am-InGaZnO₄, O atom (bonded to 2 In and 1 Ga; 3.14 Å from the defect) at an O vacancy holding one H (charge +1; as H on metal; the missing O was bonded to 1 In, 1 Ga and 1 Zn; nearest metals Zn at 2.0 Å, Ga at 2.0 Å, In at 2.5 Å, Ga at 2.7 Å and Ga at 3.1 Å); r2SCAN (remark: not checked against measurements; a learned potential made the glass; without the cell's charged background, about 0.2 eV higher per unit of positive charge; with the core hole its sign may differ); initial-state O 1s core-level binding energy shift relative to the O average in the defect-free film: 0.09 eV; ΔEB(O 1s, initial state) with respect to the same site in the defect-free cell: 0.16 eV